r²SCAN run on Tc3O8 (Cmmm, no. 65) finished: density = 4.97 g cm⁻³, ΔE vs. competing phases = 34 meV per atom, E_coh per atom = 5.26 eV/atom, density of states at the Fermi energy = 0.27 per eV per atom
r2SCAN+rVV10 run on TlBiTe2 (R-3m) finished: density = 8.00 g cm⁻³, ΔE vs. competing phases = -36 meV per atom, E_coh per atom = 2.82 eV/atom; vs observed: density 8.15 g/cm³ (X-ray density)
r²SCAN run on Al14Zn3Ta2Ge (P21/m, no. 11) finished: density = 5.30 g cm⁻³, ΔE vs. competing phases = 72 meV per atom, E_coh per atom = 3.80 eV/atom, density of states at the Fermi energy = 0.35 per eV per atom
HSE06+D3 run on ReB2-type ruthenium diboride (P63/mmc, no. 194) finished: density = 7.97 g cm⁻³, ΔE vs. competing phases = 26 meV per atom; vs observed: RuB2 (Pmmn): density 7.567 g/cm³ (X-ray)
r2SCAN+U run on SrPbCu4O4 (P-1) finished: density = 6.76 g cm⁻³, ΔE vs. competing phases = 12 meV per atom
r2SCAN+U run on W2GaZn2Pb2AgO12 (Pm, no. 6) finished: density = 7.09 g cm⁻³, ΔE vs. competing phases = 145 meV per atom
r²SCAN run on Cu4Zn3Al (Im-3m) finished: density = 7.91 g cm⁻³, ΔE vs. competing phases = 16 meV per atom, E_coh per atom = 3.09 eV/atom, density of states at the Fermi energy = 0.22 per eV per atom
r2SCAN+rVV10 run on Ga2NiNa (Cmcm, no. 63) finished: density = 5.17 g cm⁻³, ΔE vs. competing phases = 127 meV per atom, E_coh per atom = 3.22 eV/atom, density of states at the Fermi energy = 0.29 per eV per atom
r²SCAN run on WBaO3F2 (Pm, no. 6) finished: density = 5.79 g cm⁻³, ΔE vs. competing phases = 29 meV per atom, E_coh per atom = 6.00 eV/atom
r²SCAN run on CuAsTe (Pnma, no. 62) finished: density = 5.96 g cm⁻³, E_coh per atom = 3.08 eV/atom, density of states at the Fermi energy = 0.179 per eV per atom
r²SCAN run on ordered Sn0.5Ge0.5Te (R-3m, no. 166) finished: density = 5.82 g cm⁻³, ΔE vs. competing phases = 45 meV per atom, E_coh per atom = 3.03 eV/atom, density of states at the Fermi energy = 0.08 per eV per atom
r²SCAN run on InHg2Er (Fm-3m, no. 225) finished: density = 12.23 g cm⁻³, density of states at the Fermi energy = 0.217 per eV per atom
r2SCAN+rVV10 run on diyttrium trisulfide (Pbcn, no. 60) finished: density = 3.76 g cm⁻³, ΔE vs. competing phases = 46 meV per atom, E_coh per atom = 5.96 eV/atom; vs observed: Y2S3 (P21/m): cohesive energy 5.91 eV per atom (heats of formation); Y2S3 (δ, P21/m): density 3.87 g/cm³
r2SCAN+rVV10 run on ZrRb2As2 (Ibam, no. 72) finished: density = 3.76 g cm⁻³, ΔE vs. competing phases = 9 meV per atom, E_coh per atom = 3.59 eV/atom
r²SCAN run on RuBe3 (I4/mmm) finished: density = 5.69 g cm⁻³, ΔE vs. competing phases = 47 meV per atom, E_coh per atom = 4.78 eV/atom, density of states at the Fermi energy = 0.08 per eV per atom
r²SCAN run on Pr8Ni4O17 (C2) finished: density = 7.34 g cm⁻³, ΔE vs. competing phases = 26 meV per atom
r²SCAN run on cristobalite-type BAsO4 (I-4) finished: density = 3.63 g cm⁻³, ΔE vs. competing phases = -60 meV per atom, E_coh per atom = 5.23 eV/atom; vs observed: density 3.642 g/cm³ (tetragonal, calculated from X-ray cell)
r²SCAN run on NiCuAl3 (Cmcm) finished: density = 4.80 g cm⁻³, ΔE vs. competing phases = 12 meV per atom, E_coh per atom = 4.31 eV/atom, density of states at the Fermi energy = 0.22 per eV per atom
r²SCAN run on MoSiN4 (R3m, no. 160) finished: density = 5.81 g cm⁻³, ΔE vs. competing phases = 331 meV per atom, E_coh per atom = 5.32 eV/atom
r2SCAN+D4 run on HfBi (P4/nmm) finished: density = 12.05 g cm⁻³, ΔE vs. competing phases = 22 meV per atom, density of states at the Fermi energy = 0.54 per eV per atom
GGA-PBEsol run on LiGe (Cmcm) finished: density = 3.99 g cm⁻³, ΔE vs. competing phases = 47 meV per atom, density of states at the Fermi energy = 0.21 per eV per atom; vs observed: LiGe (I41/a): density 3.75 g/cm³
r2SCAN+rVV10 run on OsRu2Ti3P3 (Pnma, no. 62) finished: density = 8.50 g cm⁻³, ΔE vs. competing phases = -3 meV per atom, E_coh per atom = 6.33 eV/atom, density of states at the Fermi energy = 0.67 per eV per atom
r2SCAN+rVV10 run on Mn2BaOTe2 (Pmmn, no. 59) finished: density = 5.26 g cm⁻³, ΔE vs. competing phases = -11 meV per atom, E_coh per atom = 4.39 eV/atom
r²SCAN run on RbAuAl2Te4 (P-1) finished: density = 4.33 g cm⁻³, ΔE vs. competing phases = 65 meV per atom, E_coh per atom = 3.18 eV/atom
r²SCAN run on Al2Pd5Hf (I4/mmm, no. 139) finished: density = 10.61 g cm⁻³, ΔE vs. competing phases = 9 meV per atom, E_coh per atom = 5.16 eV/atom, density of states at the Fermi energy = 0.26 per eV per atom
r²SCAN run on MoRe4N3 (P63/mmc) finished: density = 16.61 g cm⁻³, E_coh per atom = 6.45 eV/atom, density of states at the Fermi energy = 0.306 per eV per atom
r²SCAN run on Ru2Rh2BeSi2 (Pnma) finished: density = 9.17 g cm⁻³, ΔE vs. competing phases = 63 meV per atom, E_coh per atom = 5.88 eV/atom, density of states at the Fermi energy = 0.41 per eV per atom
DFT-LDA run on La2InH (P4/nmm) finished: density = 6.72 g cm⁻³, ΔE vs. competing phases = 57 meV per atom, density of states at the Fermi energy = 0.65 per eV per atom
r²SCAN run on digadolinium carbide (P-3m1, no. 164) finished: density = 7.64 g cm⁻³, density of states at the Fermi energy = 0.45 per eV per atom
HSE run on Ca3Si2C2 (Cmmm, no. 65) finished: density = 2.30 g cm⁻³, ΔE vs. competing phases = 57 meV per atom
r²SCAN run on SrZnO2 (Pnma) finished: density = 5.58 g cm⁻³, ΔE vs. competing phases = -13 meV per atom, E_coh per atom = 4.54 eV/atom
r²SCAN run on Pt2AlO2 (P-3m1) finished: density = 12.93 g cm⁻³, ΔE vs. competing phases = 174 meV per atom, density of states at the Fermi energy = 0.54 per eV per atom